Simulation summary

At the r2SCAN+rVV10 level, w-AlN:Sc with Sc at 8.33% of cation sites ((0001) film at 0% biaxial strain, one quasi-random Al44Sc4N48 cell) (remark: not checked against measurements) shows a piezoelectrically stiffened longitudinal sound velocity along the c axis of 10.50 km/s.
According to DFT-PBEsol, w-ZnO:Ca with Ca at 25% of cation sites ((0001) film at -1% biaxial strain, one quasi-random Zn36Ca12O48 cell) (remark: not checked against measurements) has a piezoelectrically stiffened longitudinal sound velocity along the c axis of 5.97 km/s.
At the r2SCAN+rVV10 level, wurtzite ZnO with Li on 8.33% of the cation sites and compensating vacancies on 4.17% of the O sites (stress-free, one quasi-random Zn44Li4O46 cell) (remark: not checked against measurements) shows a piezoelectrically stiffened longitudinal sound velocity along the c axis of 6.21 km/s.
At the r2SCAN+rVV10 level, wurtzite GaN with Mg on 8.33% of the cation sites and Hf on 8.33% of the cation sites (stress-free, one quasi-random Ga40Mg4Hf4N48 cell) (remark: not checked against measurements) shows a piezoelectrically stiffened longitudinal sound velocity along the c axis of 7.32 km/s.
At the DFT-r2SCAN level, calcium- and tantalum-codoped wurtzite AlN, with 33.3% and 16.7% of cation sites occupied, respectively (stress-free, one quasi-random Al24Ca16Ta8N48 cell) shows a piezoelectrically stiffened longitudinal sound velocity along the c axis of 6.12 km/s.
According to r2SCAN+rVV10, magnesium- and hafnium-codoped wurtzite GaN, with 25% and 25% of cation sites occupied, respectively (stress-free, one quasi-random Ga24Mg12Hf12N48 cell) (remark: not checked against measurements) has a piezoelectrically stiffened longitudinal sound velocity along the c axis of 5.87 km/s.
According to DFT-r2SCAN, w-Al₀.₆₇Sc₀.₃₃N:Y with Y at 4.17% of cation sites (stress-free, one quasi-random Al30Sc16Y2N48 cell) has a piezoelectrically stiffened longitudinal sound velocity along the c axis of 8.51 km/s.
According to DFT-r2SCAN, w-GaN:Sc with Sc at 25% of cation sites ((0001) film at +3% biaxial strain, one quasi-random Ga36Sc12N48 cell) (remark: not checked against measurements) has a piezoelectrically stiffened longitudinal sound velocity along the c axis of 6.98 km/s.
According to DFT-r2SCAN, wurtzite AlN with Ga on 66.7% of the cation sites (stress-free, one quasi-random Ga32Al16N48 cell) has a piezoelectrically stiffened longitudinal sound velocity along the c axis of 8.88 km/s.
At the DFT-PBEsol level, strontium- and titanium-codoped wurtzite AlN, with 12.5% and 12.5% of cation sites occupied, respectively (stress-free, one quasi-random Al36Sr6Ti6N48 cell) shows a piezoelectrically stiffened longitudinal sound velocity along the c axis of 8.69 km/s.
At the DFT-PBEsol level, w-GaN:Yb with Yb at 8.33% of cation sites (stress-free, one quasi-random Ga44Yb4N48 cell) (remark: not checked against measurements) shows a piezoelectrically stiffened longitudinal sound velocity along the c axis of 7.11 km/s.
According to DFT (LDA), w-AlN:Gd with Gd at 33.3% of cation sites (stress-free, one quasi-random Al32Gd16N48 cell) has a piezoelectrically stiffened longitudinal sound velocity along the c axis of 6.82 km/s.
At the DFT (LDA) level, magnesium- and tantalum-codoped wurtzite AlN, with 25% and 12.5% of cation sites occupied, respectively ((0001) film at -2% biaxial strain, one quasi-random Al30Mg12Ta6N48 cell) (remark: not checked against measurements) shows a piezoelectrically stiffened longitudinal sound velocity along the c axis of 8.15 km/s.
At the DFT-r2SCAN level, cation-deficient wurtzite Al₀.₆₇Sc₀.₃₃N with 6.25% of cation sites vacant to compensate Ti on 18.8% of cation sites (stress-free, one quasi-random Al20Sc16Ti9N48 cell) shows a piezoelectrically stiffened longitudinal sound velocity along the c axis of 7.75 km/s.